Simulation summary

r²SCAN+rVV10 gives HNEt2 adsorbed on bare monoclinic ZrO2(-111) (undissociated, 0.75 molecules/nm²) a shortest bond from adsorbate N to surface Zr of 2.40 Å, a largest change in C-N bond length on adsorption of 0.031 Å and a largest change in C-H bond length on adsorption of -0.014 Å.